* GdInTeSe in R3m: r²SCAN+rVV10 calculated least direct gap 0.58 eV, calculated band gap with spin-orbit coupling 0.54 eV
* C$_{4}$H$_{7}$N$_{7}$O$_{4}$ in P$\bar{1}$: r²SCAN+rVV10 calculated least direct gap 2.05 eV
* PtPdNa$_{2}$O$_{4}$ in P2/m: HSE06 hybrid DFT calculated least direct gap 3.05 eV, calculated band gap with spin-orbit coupling 2.76 eV, calculated least direct gap with spin-orbit coupling 3.04 eV
* Be$_{5}$Te$_{3}$Se$_{2}$ in I$\bar{4}$m2: GW (G0W0@r²SCAN) calculated least direct gap 3.33 eV, quasiparticle weight at valence top 0.81, quasiparticle weight at conduction bottom 0.82, calculated band gap with spin-orbit coupling 3.02 eV, calculated least direct gap with spin-orbit coupling 3.06 eV
* C$_{22}$H$_{24}$O$_{16}$Sm$_{2}$ in P$\bar{1}$: HSE06 hybrid DFT (remark: 4f levels left out) calculated least direct gap 4.65 eV
* FeLuCsS$_{3}$ in Cmcm: r²SCAN+rVV10 calculated least direct gap 0.24 eV
* RhCuSe$_{2}$ in P2$_{1}$/m: HSE06 hybrid DFT calculated least direct gap 1.38 eV, calculated band gap with spin-orbit coupling 0.77 eV
* Ti$_{4}$Bi$_{2}$O$_{11}$ in C2/m: GW (G0W0@r²SCAN) calculated least direct gap 4.20 eV, quasiparticle weight at valence top 0.74, quasiparticle weight at conduction bottom 0.74, calculated band gap with spin-orbit coupling 3.76 eV, calculated least direct gap with spin-orbit coupling 4.19 eV; vs expt.: Ti4Bi2O11 (monoclinic, C2/c): optical gap 3.24 eV (powder, UV-Vis diffuse reflectance)
* RbPuS$_{2}$O$_{8}$ in P2/c: HSE06 hybrid DFT calculated least direct gap 3.68 eV
* C$_{17}$H$_{15}$N$_{2}$O$_{3}$P in P$\bar{1}$: HSE06 hybrid DFT calculated least direct gap 4.33 eV, calculated band gap with spin-orbit coupling 4.33 eV
* Sr2AlPaO6 in P21/c: HSE06 hybrid DFT calculated least direct gap 5.39 eV, calculated band gap with spin-orbit coupling 5.15 eV, calculated least direct gap with spin-orbit coupling 5.15 eV
* C$_{4}$H$_{12}$Cl$_{3}$N$_{4}$O$_{2}$Rh in P$\bar{1}$: HSE06 hybrid DFT calculated least direct gap 4.23 eV, calculated band gap with spin-orbit coupling 4.17 eV
* PtGeS4 in C2/m: HSE06 hybrid DFT calculated least direct gap 2.24 eV, calculated band gap with spin-orbit coupling 1.99 eV, calculated least direct gap with spin-orbit coupling 2.27 eV
* Rb2ZrTe3O12 in R-3m: HSE06 hybrid DFT calculated least direct gap 4.03 eV, calculated band gap with spin-orbit coupling 3.56 eV, calculated least direct gap with spin-orbit coupling 4.03 eV
* Hg2ZnO3 in Cmc21: HSE06 hybrid DFT calculated least direct gap 0.05 eV, calculated band gap with spin-orbit coupling 0.00 eV
* ScGaTe3 in Pnma: HSE06 hybrid DFT calculated least direct gap 1.31 eV, calculated band gap with spin-orbit coupling 1.04 eV, calculated least direct gap with spin-orbit coupling 1.04 eV